Task: estimate the ωB97X-D3(BJ) result for gaseous ScCp2(SiH3)⁺ (doublet, rearranged, cation of: bis(cyclopentadienyl)(silyl)scandium).
Answer: net atomic charge of scandium in the Hirshfeld scheme 0.45 e and Hirshfeld ρ_s(Sc) 0.18

Task: estimate the ωB97X-D3(BJ) result for gaseous ScH(NMe2)2 (name: bis(dimethylamido)hydridoscandium).
Answer: net atomic charge of scandium in the Hirshfeld scheme 0.64 e, partial charge (Hirshfeld) of the lone H on central Sc -0.26 e and Hirshfeld charge on each NMe2 ligand -0.19 e